Computed values

We ran r²SCAN+U on Ba3MgU2O9 (P-3m1) and found that its B/G ratio is 1.94, its longitudinal wave velocity is 5.15 km/s, its shear-wave speed c_s is 2.85 km/s, its mean acoustic wave velocity is 3.17 km/s, its Debye temperature is 378 K and its minimal lattice thermal conductivity (k_min) is 0.96 W/m·K.